DFT results

LiAlW₇Si₁₃N₂₈ [#146] (temperature: 300) was studied in Boltzmann equation in r2SCAN, where its mean width of the phonons, as a share of their frequency, at 300 K by the Boltzmann equation in r2SCAN equals 0.45 %.

LiCr(CO₃)₂ [#148] was studied in r2SCAN+U (remark: the magnetic order is undecided), where its magnetic moment equals 0.30 μB per atom.

Within DFT-r2SCAN, TiW₈Bi [#139] (spin-paired calculation) is found to have a density of 16.09 g/cm³, a cohesive energy of 7.08 eV/atom and a states at Fermi level of 0.581 per eV per atom.

KNaCu6S4 [P-3m1] was studied in DD-r2SCANH with spin-orbit coupling, where its excess of the least direct gap over the band gap by DD-r2SCANH equals 0.00 eV.

Er₂Mo₂O₇ [#88] was studied in r2SCAN+U, at 300 K with vibrations, where its volume at 300 K with vibrations by r2SCAN+U equals 12.31 Å³ per atom.

Ag₂AuSn₅P₆ [#121] was studied in r2SCANh, where its formation energy equals -0.04 eV per atom.

Within HISS, SiSeS [#33] is found to have a theoretical band gap by HISS of 3.89 eV and a theoretical excess of the least direct gap over the band gap by HISS of 0.18 eV.

Within perturbation theory (r2SCAN), NaYSnTe₃ [#44] (temperature: 600, bands: hse06, carriers: holes, doping: 19) is found to have an electronic permittivity, as AMSET was given it of 11.4.

Within Boltzmann equation in PET-MAD, on a structure that the potential relaxed and DFT didn't, CuTcO4 [I41cd] (temperature: 300) is found to have a mean width of the phonons, as a share of their frequency, at 300 K by the Boltzmann equation in a learned potential of 19.32 %.

Within r2SCAN+U, Tl4TiSnO6 [Pmn21] (remark: with spin-orbit coupling) is found to have an energy above competing phases of 41 meV/atom.

Within DFT-r2SCAN, CaCuZn₄ [#187] is found to have a resistivity at 300 K of a square wire 8 nm wide in r2SCAN of 17.5 μΩ cm.

Mg₃HgSe₄ [#215] was studied in r2SCAN+rVV10, where its theoretical band gap equals 1.84 eV.

Within DFT-r2SCAN, Li4Ni3Ti2O9 [C2/m] (remark: the magnetic order is undecided) is found to have a largest atomic moment of 1.62 μB, a magnetisation of 0.45 T and a lead of parallel spins over the best other order of 0.0 meV per magnetic atom.

Pt₂TiO₆ [#18] (temperature: 300, mass of: Pt, mass: 47.9) was studied in Boltzmann equation in the hybrid HSE06, with Pt's mass set to 47.9, where its share of the lattice thermal conductivity that is tunnelling between modes at 300 K by the Boltzmann equation in HSE06, with one element's mass changed equals 9.37 %, its share of the heat-carrying phonons' scattering that is by four-phonon collisions at 300 K by the Boltzmann equation in HSE06, with one element's mass changed equals 12.8 %, its free path beyond which half of the heat is carried at 300 K by the Boltzmann equation in HSE06, with one element's mass changed equals 37.6 nm, its lattice thermal conductivity along a at 300 K by the Boltzmann equation in HSE06, with one element's mass changed equals 7.83 W/(m K), its lattice thermal conductivity along b at 300 K by the Boltzmann equation in HSE06, with one element's mass changed equals 9.03 W/(m K) and its lattice thermal conductivity along c at 300 K by the Boltzmann equation in HSE06, with one element's mass changed equals 7.42 W/(m K).

VWO₄ [#113] was studied in r2SCAN+U, where its formation energy equals -2.32 eV per atom.

Within DFT-r2SCAN, MoTc₂Si [#40] is found to have a formation energy of -0.24 eV per atom.

Within r2SCAN+U, NiPt3O4 [Fmmm] is found to have a largest atomic moment of 1.48 μB, a magnetisation of 0.00 T, a size of the spin polarisation at Fermi level of 0.00 % and a lead of parallel spins over the best other order of -4 meV per magnetic atom.

Within DFT-HSE06, La₁₃Bi₁₁O₂₄Se₁₂ [#38] is found to have a theoretical band gap with spin-orbit coupling of 2.38 eV, a density of 7.73 g/cm³ and an energy above competing phases of 4 meV/atom.

KNbN2 [I-42d] was studied in SCAN, where its magnetic moment equals 0.00 μB per atom.

Cs₆Cd₆Te₁₁ [#55] was studied in DFT-HSE06, where its theoretical band gap equals 1.94 eV.

HfTeS [#10] (temperature: 600, doping: 20) was studied in DFT-r2SCAN, where its theoretical band gap with spin-orbit coupling, negative for an overlap equals -0.16 eV.

A (010) slab of montroydite (mercuric oxide) [#62] was studied in r2SCAN+D4, where its ionization energy equals 5.84 eV.

Lu₅Zr₃Co₁₆ [#156] was studied in DFT-r2SCAN, where its formation energy equals -0.20 eV per atom.

The (0001) surface of Hg2Ta3Se6 [P-3m1] was studied in r2SCAN+rVV10, where its surface energy equals 0.21 J/m².

Zr₂InC [#166] was studied in DFT-r2SCAN, where its bulk modulus equals 125 GPa. When Zr2InC (MAX 211) is measured, the bulk modulus is 127 GPa (anvil cell compression).

RaLa₄Ti₄O₁₅ [#165] was studied in DFT-r2SCAN, where its static dielectric constant equals 99.4.

Within r2SCAN+U, tristrontium tungstate [#1] is found to have a density of 6.29 g/cm³ and an energy above competing phases of -35 meV/atom.

Within DFT-HSE06, Sc₃TaS₇ [#148] (temperature: 300) is found to have a lattice thermal conductivity in its best direction at 300 K by the Boltzmann equation in HSE06 of 2.26 W/(m K), a mean lattice thermal conductivity with one isotope of each element at 300 K by the Boltzmann equation in HSE06 of 2.08 W/(m K), a share of the heat-carrying phonons' scattering that is by four-phonon collisions at 300 K by the Boltzmann equation in HSE06 of 7.0 %, a free path beyond which half of the heat is carried at 300 K by the Boltzmann equation in HSE06 of 55.3 nm, a lattice thermal conductivity along a at 300 K by the Boltzmann equation in HSE06 of 2.26 W/(m K) and a lattice thermal conductivity along b at 300 K by the Boltzmann equation in HSE06 of 2.26 W/(m K).

Gd₆WO₁₂ [#148] was studied in DFT-r2SCAN, where its magnetic moment equals 0.00 μB per atom.

Within r2SCAN+rVV10, Na₃CaNb₄O₁₂ [#6] is found to have a bulk modulus of 149 GPa.

HgZnSnS₄ [#82] was studied in r2SCAN+rVV10, where its volume equals 23.9 Å³ per atom.

Within DFT-r2SCAN, Mg₄RhPt₆As₆ [#229] is found to have a density of 10.72 g/cm³, an energy above competing phases of 186 meV/atom, a cohesive energy of 4.29 eV/atom and a states at Fermi level of 0.30 per eV per atom.